Calculated properties

formula; system; theory; remark; FWHM at 0 K of the luminescence from hole capture by a centre of charge -4 [eV]
β-silicon nitride; osmium replacing silicon, net spin 1 μB at charge -3 and 2 μB at charge -4; HSE06; "one charge is never the lowest (negative U); the spin is unsure; an unsure charge correction; such values missed their lab check"; 0.55